First-principles data

[r2SCAN meta-GGA] Sr3CrN3 [P63/m]: plasmonic quality −ε1/ε2 at 800 nm = 0.00, reflectance at 800 nm = 20 %, transmittance of daylight through a film 10 nm thick = 56 %, contrast of the reflectance between polarisations at 800 nm = 7 points
[r2SCAN meta-GGA] BaMgSi [P4/nmm]: plasmonic quality −ε1/ε2 at 800 nm = 0.00, reflectance at 800 nm = 43 %, transmittance of daylight through a film 10 nm thick = 21 %, contrast of the reflectance between polarisations at 800 nm = 1 points